Within HSE06, a carbon self-interstitial in 4H-SiC (4H polytype, charge +1, spin 1/2, about C1 symmetry, nucleus: C with 1 C at 1.31 Å and 2 Si at 1.83 to 1.84 Å, part of the defect, 1.31 Å from the atom with the most spin) is found to have a ¹³C hyperfine tensor eigenvalue with the smallest absolute value of -21.6 MHz, an A(¹³C) principal value (second largest in magnitude) of -33.0 MHz, a largest-magnitude principal value of the ¹³C hyperfine tensor of 64.0 MHz and a core-polarization contribution to the ¹³C isotropic hyperfine coupling constant of -29.0 MHz.